First-principles data

Q: What does r2SCAN+rVV10 give for Ga5In3Se5S3 [#156] (remark: doubtful: it includes the strain energy of another functional's geometry)?
A: The enthalpy of formation is -0.68 eV/atom.

Task: estimate the HSE06 result for RhYC2 [#38] (ε_[010] = +2%, uniaxial) (remark: without LO-TO splitting).
Answer: highest phonon wavenumber at q = 0 (without LO–TO splitting) 1469 cm^-1

Task: estimate the r2SCAN-L result for 1T-vanadium disulfide [#164] (ε_[11-20] = +1.2%, uniaxial).
Answer: theoretical Eg 0.00 eV

Task: estimate the optB88-vdW result for 4H-tin(IV) sulfide (sheared by +0.75% between the [1-100] and [11-20] axes).
Answer: strain energy per atom 0.177 meV per atom and shear component of the stress tensor 0.322 GPa

Task: estimate the WC result for Ru3W [#194].
Answer: mean atomic volume 13.9 Å³ per atom

Q: What does r²SCAN give for CuAu2Pd5 [#139]?
A: The lattice parameter a is 5.515 Å, the unit cell dimension c is 7.984 Å, the density is 13.53 g/cm^3 and the mean distance to the closest neighbouring atom is 2.758 Å.

Q: What does HSE06 give for CaSr3K2Rb2P4 [#42]?
A: The theoretical lowest direct band-gap energy E_dir is 1.901 eV.

Task: estimate the MS-PBEl result for AgLa2Si [#225].
Answer: mean atomic volume 26.5 Å³ per atom

Q: What does rMS-RPBEl give for ZrAuCuSn [F-43m]?
A: The theoretical Eg is 0.00 eV.

Q: What does PBEsol give for HfZr2Ti3Al6 [C2/m]?
A: The mean atomic volume is 17.2 Å³ per atom.

Task: estimate the HSE06 result for TaRuCo [P63/mmc] (-3% uniaxial strain along [0001]).
Answer: lowest optical-branch frequency at the BZ center (negative for an imaginary mode) 90.02 cm^-1

Q: What does TM give for ZrLiSe2 [#164] (+1.5% uniaxial deformation along [0001], cell otherwise fixed)?
A: The electronic DOS in a window of about ±0.2 eV centered on the Fermi energy is 0.397 states/eV per atom, the avg. Fermi velocity vF is 5.255 10⁵ m/s, the strain energy per atom is 1.226 meV per atom and the uniaxial stress (+ tensile, − compressive) is 1.461 GPa.